Simulation summary

orthorhombic TaPdGe [#62] by r²SCAN => electronic density of states N(EF) with SO coupling 0.50 per eV per atom